Calculated properties

Within r2SCAN meta-GGA, Pb6S5 [C2/m] (-1% biaxial strain in the (001) plane) (remark: without LO-TO splitting) is found to have a highest Γ-point phonon frequency of 229 cm-1.